Computed values

* O-doped 3C-SiC (F-43m) with 6.25% of the Si sites substituted (3.0×10²¹ cm⁻³), periodic array of neutral dopants, at the undoped r2SCAN lattice, site symmetry mm2, no spin-orbit coupling: LAK on r2SCAN geometries (remark: not checked against measurements) shift on doping of the lowest level into which the valence band edge splits (majority spin) -0.256 eV, spectral weight of the lowest level into which the valence band edge splits (majority spin) 29 %, shift on doping of the second-lowest level into which the valence band edge splits (majority spin) 0.016 eV, spectral weight of the second-lowest level into which the valence band edge splits (majority spin) 30 %, shift on doping of the third-lowest level into which the valence band edge splits (majority spin) 0.104 eV, spectral weight of the third-lowest level into which the valence band edge splits (majority spin) 17 %
* Mg-doped 4H-SiC (P6₃mc, 3.0×10²¹ cm⁻³, 6.25% of C sites substituted), periodic array of neutral dopants, site beside 4 Si (quasi-cubic), at the undoped r2SCAN lattice, site symmetry 1, no spin-orbit coupling: HSE06 on r2SCAN geometries (remark: not checked against measurements; the structure may be peculiar to so small a cell; another form is close in energy, and other methods may prefer it) shift on doping of the lowest level into which the valence band edge splits -0.231 eV, spectral weight of the lowest level into which the valence band edge splits 39 %, shift on doping of the second-lowest level into which the valence band edge splits -0.173 eV, spectral weight of the second-lowest level into which the valence band edge splits 33 %
* β-Ga2O3 (C2/m) with Pb on 4.17% of the Ga sites (1.6×10²¹ cm⁻³), periodic array of neutral dopants, site beside 6 O, at the undoped r2SCAN lattice, site symmetry m, no spin-orbit coupling: HSE06 on r2SCAN geometries (remark: not checked against measurements; another form is close in energy, and other methods may prefer it) shift on doping of the lowest level into which the valence band edge splits (minority spin) -0.029 eV, spectral weight of the lowest level into which the valence band edge splits (minority spin) 17 %, shift on doping of the second-lowest level into which the valence band edge splits (minority spin) 0.035 eV, spectral weight of the second-lowest level into which the valence band edge splits (minority spin) 67 %
* W_Zn-doped Zn₂SnO₄ (P₄₁₂₂) at 6.25% site fraction, 1.5×10²¹ W/cm³, periodic array of neutral dopants, site beside 6 O, at the undoped r2SCAN lattice, site symmetry 2, no spin-orbit coupling: LAK on r2SCAN geometries (remark: not checked against measurements) shift on doping of the lowest level into which the valence band edge splits (majority spin) -0.443 eV, spectral weight of the lowest level into which the valence band edge splits (majority spin) 11 %, shift on doping of the second-lowest level into which the valence band edge splits (majority spin) -0.084 eV, spectral weight of the second-lowest level into which the valence band edge splits (majority spin) 43 %, shift on doping of the third-lowest level into which the valence band edge splits (majority spin) 0.011 eV, spectral weight of the third-lowest level into which the valence band edge splits (majority spin) 29 %
* Si-substituted 2H-MoSe₂ (P63/mmc, 2.08% of Se replaced, N_Si = 6.7×10²⁰ cm⁻³), bulk layered crystal, periodic array of neutral dopants, at the undoped r2SCAN+rVV10 lattice, no spin-orbit coupling: r2SCAN on r2SCAN+rVV10 geometries (remark: not checked against measurements) shift on doping of the lowest level into which the valence band edge splits -0.053 eV, spectral weight of the lowest level into which the valence band edge splits 89 %, shift on doping of the second-lowest level into which the valence band edge splits 0.827 eV, spectral weight of the second-lowest level into which the valence band edge splits 9 %
* calcium-doped P6₃mc GaN with 1.39% substitution on the gallium sublattice (6.1×10²⁰ dopant atoms/cm³), periodic array of neutral dopants, at the undoped r2SCAN lattice, no spin-orbit coupling: TASK on r2SCAN geometries (remark: not checked against measurements; its carriers are neither clearly free nor bound; the valence band edge is ill-defined) shift on doping of the lowest level into which the valence band edge splits (minority spin) -0.090 eV, spectral weight of the lowest level into which the valence band edge splits (minority spin) 30 %, shift on doping of the second-lowest level into which the valence band edge splits (minority spin) 0.075 eV, spectral weight of the second-lowest level into which the valence band edge splits (minority spin) 66 %
* 4H-SiC (P63mc) at a substitutional O doping level of 7.6×10²⁰/cm³ (1.56% of Si lattice sites), periodic array of neutral dopants, site beside 4 C (hexagonal), at the undoped r2SCAN lattice, site symmetry m, no spin-orbit coupling: LAK on r2SCAN geometries (remark: not checked against measurements; another form is close in energy, and other methods may prefer it) shift on doping of the lowest level into which the valence band edge splits (majority spin) -0.039 eV, spectral weight of the lowest level into which the valence band edge splits (majority spin) 19 %, shift on doping of the second-lowest level into which the valence band edge splits (majority spin) 0.016 eV, spectral weight of the second-lowest level into which the valence band edge splits (majority spin) 27 %, shift on doping of the third-lowest level into which the valence band edge splits (majority spin) 0.074 eV, spectral weight of the third-lowest level into which the valence band edge splits (majority spin) 43 %
* GaN:Ca (P63mc, [Ca] = 1.2×10²¹ cm⁻³, 2.78% of Ga sites), periodic array of neutral dopants, at the undoped r2SCAN lattice, no spin-orbit coupling: LAK on r2SCAN geometries (remark: not checked against measurements; its carriers are neither clearly free nor bound; the valence band edge is ill-defined) shift on doping of the lowest level into which the valence band edge splits (minority spin) -0.107 eV, spectral weight of the lowest level into which the valence band edge splits (minority spin) 48 %, shift on doping of the second-lowest level into which the valence band edge splits (minority spin) 0.166 eV, spectral weight of the second-lowest level into which the valence band edge splits (minority spin) 48 %
* BP (F-43m) with 3.12% of the P atoms replaced by Ge (1.3×10²¹ cm⁻³), periodic array of neutral dopants, at the undoped r2SCAN lattice, no spin-orbit coupling: HSE06 on r2SCAN geometries (remark: not checked against measurements) shift on doping of the lowest level into which the valence band edge splits -1.123 eV, spectral weight of the lowest level into which the valence band edge splits 7 %, shift on doping of the second-lowest level into which the valence band edge splits 0.235 eV, spectral weight of the second-lowest level into which the valence band edge splits 92 %
* Si₃Ge (P-4m2) containing 1.5×10²¹ Tl atoms/cm³ in place of 4.17% of the Si atoms, ordered alloy, periodic array of neutral dopants, site beside 2 Si and 2 Ge, at the undoped r2SCAN lattice, site symmetry mm2, no spin-orbit coupling: HSE06 on r2SCAN geometries (remark: not checked against measurements; another form is close in energy, and other methods may prefer it) shift on doping of the lowest level into which the valence band edge splits -0.937 eV, spectral weight of the lowest level into which the valence band edge splits 7 %, shift on doping of the second-lowest level into which the valence band edge splits -0.810 eV, spectral weight of the second-lowest level into which the valence band edge splits 9 %, shift on doping of the third-lowest level into which the valence band edge splits 0.305 eV, spectral weight of the third-lowest level into which the valence band edge splits 41 %
* As-site-doped GaAs (F-43m) with 6.9×10²⁰ Sn atoms per cm³ (3.12% of that sublattice), periodic array of neutral dopants, at the undoped r2SCAN lattice, no spin-orbit coupling: DFT (r2SCAN) (remark: not checked against measurements) shift on doping of the lowest level into which the valence band edge splits -0.554 eV, spectral weight of the lowest level into which the valence band edge splits 17 %, shift on doping of the second-lowest level into which the valence band edge splits 0.220 eV, spectral weight of the second-lowest level into which the valence band edge splits 81 %
* Ti-substituted 2H-MoTe₂ (P63/mmc, 4.17% of Mo replaced, N_Ti = 5.4×10²⁰ cm⁻³), bulk layered crystal, periodic array of neutral dopants, at the undoped r2SCAN+rVV10 lattice, site symmetry mm2, no spin-orbit coupling: TASK on r2SCAN+rVV10 geometries (remark: not checked against measurements; another form is close in energy, and other methods may prefer it) shift on doping of the lowest level into which the valence band edge splits (minority spin) -0.270 eV, spectral weight of the lowest level into which the valence band edge splits (minority spin) 24 %, shift on doping of the second-lowest level into which the valence band edge splits (minority spin) 0.060 eV, spectral weight of the second-lowest level into which the valence band edge splits (minority spin) 30 %, shift on doping of the third-lowest level into which the valence band edge splits (minority spin) 0.356 eV, spectral weight of the third-lowest level into which the valence band edge splits (minority spin) 37 %
* 3C-SiC (F-43m) with Zn on 3.12% of the C sites (1.5×10²¹ cm⁻³), periodic array of neutral dopants, at the undoped r2SCAN lattice, no spin-orbit coupling: LAK on r2SCAN geometries (remark: not checked against measurements; the valence band edge is ill-defined) shift on doping of the lowest level into which the valence band edge splits (majority spin) -0.277 eV, spectral weight of the lowest level into which the valence band edge splits (majority spin) 78 %, shift on doping of the second-lowest level into which the valence band edge splits (majority spin) 1.487 eV, spectral weight of the second-lowest level into which the valence band edge splits (majority spin) 19 %
* selenium-doped cubic BN (space group F-43m), 6.25% N-site substitution, 5.3×10²¹ cm⁻³, periodic array of neutral dopants, at the undoped r2SCAN lattice, no spin-orbit coupling: TASK on r2SCAN geometries (remark: not checked against measurements) shift on doping of the lowest level into which the valence band edge splits -1.390 eV, spectral weight of the lowest level into which the valence band edge splits 14 %, shift on doping of the second-lowest level into which the valence band edge splits 0.369 eV, spectral weight of the second-lowest level into which the valence band edge splits 82 %
* Sb-doped Zn₂SnO₄ (P₄₁₂₂) with 6.25% of the Sn sites substituted (7.7×10²⁰ cm⁻³), periodic array of neutral dopants, at the undoped r2SCAN lattice, no spin-orbit coupling: DFT (r2SCAN) (remark: not checked against measurements) shift on doping of the lowest level into which the valence band edge splits -0.238 eV, spectral weight of the lowest level into which the valence band edge splits 9 %, shift on doping of the second-lowest level into which the valence band edge splits -0.010 eV, spectral weight of the second-lowest level into which the valence band edge splits 90 %
* Mn-doped 3C-SiC (F-43m) with 3.12% of the Si sites substituted (1.5×10²¹ cm⁻³), periodic array of neutral dopants, at the undoped r2SCAN lattice, no spin-orbit coupling: LAK on r2SCAN geometries (remark: not checked against measurements) shift on doping of the lowest level into which the valence band edge splits (majority spin) -0.179 eV, spectral weight of the lowest level into which the valence band edge splits (majority spin) 83 %, shift on doping of the second-lowest level into which the valence band edge splits (majority spin) 1.529 eV, spectral weight of the second-lowest level into which the valence band edge splits (majority spin) 11 %
* heavily doped InGaZnO₄ (R3m) in which 3.1×10²¹ titanium atoms per cm³ replace 25% of the zinc atoms, crystal with Ga and Zn in separate layers, periodic array of neutral dopants, at the undoped r2SCAN lattice, site symmetry m, no spin-orbit coupling: TASK on r2SCAN geometries (remark: not checked against measurements; another form is close in energy, and other methods may prefer it; dopant states pin the Fermi level, so the carrier count is an estimate; the valence band edge is ill-defined) shift on doping of the lowest level into which the valence band edge splits (majority spin) -1.102 eV, spectral weight of the lowest level into which the valence band edge splits (majority spin) 8 %, shift on doping of the second-lowest level into which the valence band edge splits (majority spin) -0.965 eV, spectral weight of the second-lowest level into which the valence band edge splits (majority spin) 11 %, shift on doping of the third-lowest level into which the valence band edge splits (majority spin) -0.475 eV, spectral weight of the third-lowest level into which the valence band edge splits (majority spin) 42 %
* ZnO:Hf (P63mc, [Hf] = 2.6×10²¹ cm⁻³, 6.25% of Zn sites), periodic array of neutral dopants, at the undoped r2SCAN lattice, site symmetry 3m, no spin-orbit coupling: HSE06 on r2SCAN geometries (remark: not checked against measurements; another form is close in energy, and other methods may prefer it) shift on doping of the lowest level into which the valence band edge splits -0.586 eV, spectral weight of the lowest level into which the valence band edge splits 7 %, shift on doping of the second-lowest level into which the valence band edge splits -0.022 eV, spectral weight of the second-lowest level into which the valence band edge splits 64 %
* Fe-substituted 2H-MoS₂ (P63/mmc, 4.17% of Mo replaced, N_Fe = 7.7×10²⁰ cm⁻³), bulk layered crystal, periodic array of neutral dopants, at the undoped r2SCAN+rVV10 lattice, site symmetry mm2, no spin-orbit coupling: TASK on r2SCAN+rVV10 geometries (remark: not checked against measurements; another form is close in energy, and other methods may prefer it) shift on doping of the lowest level into which the valence band edge splits (majority spin) -0.429 eV, spectral weight of the lowest level into which the valence band edge splits (majority spin) 22 %, shift on doping of the second-lowest level into which the valence band edge splits (majority spin) 0.045 eV, spectral weight of the second-lowest level into which the valence band edge splits (majority spin) 65 %, shift on doping of the third-lowest level into which the valence band edge splits (majority spin) 0.392 eV, spectral weight of the third-lowest level into which the valence band edge splits (majority spin) 9 %